r²SCAN+D3(BJ) run on AgGaP2Se6 (P-31c, #163), Cd_{Ga}, 1 in 4 finished: calculated widest gap in the density of states around EF = 0.569 eV, calculated ε(lowest unoccupied) − ε(highest occupied) = 0.000 eV; vs experiment: undoped AgGaP2Se6 (α, orthorhombic, Pbca): band gap = 2.6 eV
PBEsol+DMFT run on Mn2Fe2Ni3 (R3m), Re substituting for Mn (next to 6 Mn and 6 Ni), 25% Re finished: largest screened d-shell local moment in the paramagnetic phase = 3.328 μ_B, maximum equal-time d-shell moment = 3.535 μ_B
r2SCAN run on Ag4CuIn (Amm2, #38), (010) face, 7.4 Å film finished: near-Fermi-level density of states (DOS, window half-width ≈ 0.2 eV) = 0.316 states/eV per atom
PET-OMAD-S (machine-learned potential) run on TaNb2Mo5C8 (Pm) finished: volume = 10.6 Å^3/atom